Computed values

Q: What does RPBE give for the (10-10) surface plane of Cu1 Ni4 Y1 (P-6m2)?
A: The adsorption energy of N by RPBE is -0.71 eV.

Task: estimate the RPBE result for the (111) surface plane of B2 Os2 Sm1 (Fddd).
Answer: adsorption energy of N by RPBE -0.93 eV

Task: estimate the RPBE result for the (110) surface plane of C2 Ni1 U2 (I4/mmm).
Answer: adsorption energy of N by RPBE -1.25 eV

Task: estimate the RPBE result for the (11-21) surface of LaAgSi (P-62m).
Answer: adsorption energy of N by RPBE -1.01 eV

Task: estimate the RPBE result for the (001) surface plane of K1 P4 Ru4 Sr1 (Cmmm).
Answer: adsorption energy of N by RPBE -0.64 eV

Task: estimate the RPBE result for the (0001) surface plane of PuNi3-type YIr3.
Answer: adsorption energy of N by RPBE -0.54 eV, adsorption energy of O by RPBE -0.94 eV and adsorption energy of N less that of O by RPBE 0.40 eV

Task: estimate the RPBE result for the (001) surface plane of Ca2 Ni2 Sm1 (C2/m).
Answer: adsorption energy of N by RPBE -0.97 eV

Task: estimate the RPBE result for the (201) surface plane of Pb1 Rh2 Th2 (P4/mbm).
Answer: adsorption energy of N by RPBE -0.92 eV

Task: estimate the RPBE result for the (11-21) surface of TiTcGe (P-62m).
Answer: adsorption energy of N by RPBE -1.40 eV

Task: estimate the RPBE result for the (001) surface plane of Ba2 Rh9 Sc3 (Immm).
Answer: adsorption energy of N by RPBE 0.10 eV

Q: What does RPBE give for the (103) surface plane of Ho3 Pt2 Ru1 (P4/mmm)?
A: The adsorption energy of N by RPBE is -1.36 eV.

Q: What does RPBE give for the (11-20) surface plane of C3 Mo1 W2 (R32)?
A: The adsorption energy of N by RPBE is -0.92 eV.

Q: What does RPBE give for the (111) surface of Ir2P (Fm-3m)?
A: The adsorption energy of N by RPBE is 1.40 eV, the adsorption energy of O by RPBE is 1.42 eV and the adsorption energy of N less that of O by RPBE is -0.02 eV.

Task: estimate the RPBE result for the (0001) surface of LiBa2P (P63/mmc).
Answer: adsorption energy of N by RPBE -1.19 eV

Q: What does RPBE give for the (001) surface plane of Ca2 Ir2 Sm1 (C2/m)?
A: The adsorption energy of N by RPBE is -0.45 eV.

Task: estimate the RPBE result for the (0001) surface plane of La1 Li1 P1 (P6_3/mmc).
Answer: adsorption energy of N by RPBE -2.85 eV